First-principles data

[r2SCAN meta-GGA] YAgMo2O8 (space group C2/m): Pugh's ductility index (B/G) = 3.03, compressional wave velocity = 5.27 km s⁻¹, transverse speed of sound = 2.52 km s⁻¹, mean sound velocity v_m = 2.84 km s⁻¹, characteristic Debye temperature Θ = 363 K, κ_min = 1.1 W m-1 K-1
[r2SCAN+U] LiV6O13 (space group No. 12): Im ε_inter at ħω = 0.5 eV = 1.2, Im ε_inter at ħω = 0.75 eV = 3.6, Im ε_inter at ħω = 1 eV = 5.4, Im ε_inter at ħω = 1.25 eV = 3.9, Im ε_inter at ħω = 1.5 eV = 5.4, Im ε_inter at ħω = 2 eV = 2.3
[r2SCAN meta-GGA] ZnHfN2 (space group No. 156): E(VB) − E(VB−1) = 0.00 eV
[r2SCAN meta-GGA] KSrZnF6 (space group Imma): atomic volume = 15.8 Å3/atom